Within EAM (force field), the (100) surface plane of TiW4 in C2/m (12.9 Å thick) is found to have a surface energy per unit area of 3.2 J m⁻².
Within PBEsol, the (11-20) surface of Nb2CN in P3m1 (9.8 Å film) is found to have a surface energy per unit area of 1.7 J m⁻².